First-principles data

r2SCAN predicts that GaMo3O6 [P-1] has an enthalpy of formation of -1.9 eV/atom. r2SCAN gives a (131) slab of CoNiB [Fmmm] an E_surf of 2.5 J m-2.